Calculated properties

- monoclinic YSiSe3 in P2_1/c, monoclinic: r2SCAN distance to the next valence band 0.29 eV
- rhombohedral LaSb5O12 in R-3m, rhombohedral: r2SCAN distance to the next valence band 0.06 eV
- Sc3GaTe6 in Cmc21: r²SCAN+rVV10 distance to the next valence band 0.21 eV
- monoclinic potassium aluminum tungsten oxide KAlWO5 in C2/c, monoclinic: r2SCAN distance to the next valence band 0.02 eV